DFT results

Crystal & Case & Method & Remark & Core-level F 1s binding energy (from the vacuum level of the adsorbate-free surface, calibrated to one measured line) [eV] \\
\hline
2×1-reconstructed Si(100) slab with both atoms of every dimer singly F-terminated & surface F atom (bonded to Si; level with the adsorbate-free surface's top heavy atom) beside reacted GaMe3 (split into C2H6Ga (on Si) and CH3 (on Si)), adsorbed at a surface density of 0.85 × 10¹⁴ per cm² & PBEsol ΔSCF on r²SCAN+rVV10 geometries & its lab check passed, but had no case like this; other products may be lower & 692.74 \\